TaNb2B2 [P4/mbm] was studied in DFT-PBEsol (remark: doubtful: it includes the strain energy of another functional's geometry), where its mixing enthalpy with respect to P4/mbm Nb3B2 and P4/mbm Ta3B2 equals -3.057 meV/atom.